formula, symmetry, case, method, remark, result, measured
ordered In0.2Ga0.8As, Cm, -, GGA-PBEsol, -, calculated lowest direct bandgap 0.151 eV, "In0.2Ga0.8As (alloy, F-43m): band gap = 1.13 eV (film, 300 K, direct; epitaxial single crystal on (100) GaAs, n = 1e17-1e18 cm-3, electroreflectance)"
MgPb3S2SeTe, I4mm, +1.6% uniaxial deformation along [110], GGA-PBEsol, -, calculated lowest direct bandgap 0.428 eV, -
C6N4, P21/c, -, r2SCAN+D4, -, calculated lowest direct bandgap 2.514 eV, -
C7H10O5, P21, under 1.5 GPa pressure, HSE06+D3(BJ), -, calculated lowest direct bandgap 6.350 eV, -
LiClF6, R-3, -, DD-r2SCANH, -, calculated lowest direct bandgap 6.938 eV; median optical excitation energy 10.52 eV, -
NaHgN3O6, R3, -, HSE, -, calculated lowest direct bandgap 3.191 eV, -
Pb3S2Te, P-3m1, -, evGW0@r2SCAN, -, calculated lowest direct bandgap 0.840 eV, -
Ba3ZrTi2O9, Pmm2, at 6 GPa, DFT-LDA, -, calculated lowest direct bandgap 2.432 eV, -
NaMgBiI6, P312, -, r²SCAN, -, calculated lowest direct bandgap 3.027 eV, -
MgCdZn4O6, P3, "(0001) biaxial strain, ε = +3%", evGW@r2SCAN, -, calculated lowest direct bandgap 3.235 eV, -
HP1-silicon(IV) sulfide, -, -2.4% uniaxial deformation along [001], vdW-DF-C09, -, calculated lowest direct bandgap 2.755 eV, -
ordered Ca2Si0.5Ge0.5O4, Cmmm, -, HSE, -, calculated lowest direct bandgap 5.905 eV, -
InAl2P3, C2/m, under 1 GPa pressure, HSE, -, calculated lowest direct bandgap 1.301 eV, -
Li2TeS4, I-42m, -, HSE, -, calculated lowest direct bandgap 2.832 eV, -
carbon bisulfide, P42/mnm, "(001) biaxial strain, ε = +2.25%", HSE06+D3, -, calculated lowest direct bandgap 4.168 eV, -
In3ScO6, R-3, -, LAK, -, calculated lowest direct bandgap 2.776 eV, -
ZrSO, Pnma, -, HSE06+D3(BJ), -, calculated lowest direct bandgap 3.154 eV; hole eff. mass (directional harmonic avg.) 0.740 m0, -
lead sulphide, Amm2, -, sX-LDA, -, calculated lowest direct bandgap 0.843 eV, "PbS (rocksalt, Fm-3m): smallest direct gap = 0.41 eV (300 K)"
Ca3FeNb2O9, P-3m1, under 12 GPa pressure, HSE, "doubtful: a missing or small moment may come from starting with too little spin, or none", calculated lowest direct bandgap 2.283 eV; maximum atom-resolved spin moment 0.000 Bohr magnetons, -
WMo2S2Se2Te2, P3m1, -2% biaxial strain in the (0001) plane, r2SCAN+SOC, doubtful: the gap is so narrow that the bands may be crossed or inverted, calculated lowest direct bandgap 0.407 eV, -
LiAgCrO4, I-4, +3.6% uniaxial deformation along [001], GW (G0W0@HSE06), -, calculated lowest direct bandgap 4.818 eV; median optical excitation energy 8.445 eV, -
Zn4AlGaO7, P63/mmc, "(0001) biaxial strain, ε = -3%", HSE, -, calculated lowest direct bandgap 2.896 eV, -
Sc5In2N7, C2/m, "C2/m-ordered, unlike-pair fraction 33%", r2SCAN+rVV10, -, calculated lowest direct bandgap 1.296 eV, -
Cs2PoI6, Fm-3m, "+4.5% (110) biaxial strain, out-of-plane dimension fixed", r2SCAN+D3(BJ), -, calculated lowest direct bandgap 2.062 eV, -